Task: estimate the r²SCAN, harmonic result for apatite-type O12Pb3Si3Y2 (element: Pb).
Answer: RMS displacement of Pb along one axis at 298 K (r2SCAN) 0.092 Å